Q: What does HSE12s+SOC give for orthorhombic NaKCs2OAt2 [Immm] (remark: doubtful: the cell and its end members may not have kept one structure)?
A: The energy of mixing from Cs2Na2OAt2 and Cs2K2OAt2 in the I4/mmm structure is -4.903 meV/atom.